## aqueous [MoO(OH)3(H2O)], distorted trigonal bipyramidal, doublet
B3LYP-D4/C-PCM with no outer waters results
bond length from Mo to oxo: 1.694 Å
shortest bond length from Mo to hydroxide: 1.934 Å
longest bond length from Mo to hydroxide: 1.941 Å
bond length from Mo to water: 2.186 Å